{"compound": "β-gallium oxide", "space_group": "C2/m, #12", "system": "complex of a substitutional Be impurity at the Ga site and a substitutional Si impurity at the Ga site, charge 0, on the Ga site with 4 O at 1.84 to 1.87 Å, atom: Be with 4 O at 1.65 to 1.78 Å, part of the defect", "method": "r2SCAN ΔSCF", "remark": "such values missed their lab check, which had only other elements", "core-level Be 1s binding-energy shift (relative to Be on Ga's site at charge -1) [eV]": 0.68}
{"compound": "BN", "space_group": "F-43m", "system": "Be on B's site next to O on N's site, charge 0, atom: Be with 3 N at 1.63 Å and 1 O at 1.70 Å, part of the defect", "method": "HSE06 ΔSCF on r2SCAN geometries", "remark": "such values missed their lab check, which had only other elements", "core-level Be 1s binding-energy shift (relative to Be on B's site at charge -1) [eV]": 1.60}
{"compound": "wurtzite BeO", "space_group": "P63mc", "system": "F on O's site next to F on O's site, charge -2, atom: Be with 2 O at 1.74 to 1.83 Å, 2 Be at 2.05 to 2.20 Å and 1 F at 2.12 Å, 1.2 Å from the defect", "method": "HSE06 ΔSCF on r2SCAN geometries", "remark": "such values missed their lab check, which had only other elements", "core-level Be 1s binding-energy shift (relative to the perfect crystal) [eV]": -2.73}
{"compound": "zinc-blende GaAs", "space_group": "F-43m", "system": "Be on Ga's site next to N on As's site, charge -1, atom: Be with 1 N at 1.77 Å and 3 As at 2.43 to 2.44 Å, part of the defect", "method": "r2SCAN ΔSCF", "remark": "such values missed their lab check, which had only other elements; one k-point can split like atoms by about 0.3 eV", "core-level Be 1s binding-energy shift (relative to Be on Ga's site at charge -1) [eV]": 0.84}
{"compound": "wurtzite gallium nitride", "system": "complex of a substitutional Be impurity at the Ga site and a substitutional P impurity at the N site, charge -1, atom: Be with 3 N at 1.78 to 1.79 Å and 1 P at 2.08 Å, part of the defect", "method": "HSE06 ΔSCF on r2SCAN geometries", "remark": "such values missed their lab check, which had only other elements", "core-level Be 1s binding-energy shift (relative to Be on Ga's site at charge -1) [eV]": -0.56}